Computed values

| compound | functional | electron barrier [eV] |
|---|---|---|
| rhodium(111)/fluorite-type calcium fluoride (110) interface | r²SCAN+rVV10 with HSE06 band edges | 4.65 |